PBEsol at r2SCAN's lattice run on HfZrO4 in Pc, interstitial H, polar orthorhombic phase, Hf and Zr in alternate (001) planes, charge -1, C1 symmetry finished: length of the H–Zr bond at the defect center in a supercell of 96 lattice sites with single-k-point sampling = 1.964 angstrom
PBEsol at r2SCAN's lattice run on monoclinic O2Zr in P21/c, no. 14, aluminum substitutional on zirconium neighboring hydrogen at an interstitial site, charge -2, C1 symmetry finished: d_min(H–Zr) at the defect (72-atom host supercell, 1 k-point) = 1.975 angstrom, mean bond length d_Al–O from the defect Al to its 4 nearest O atoms (72-atom host supercell, 1×1×1 k-mesh) = 1.910 angstrom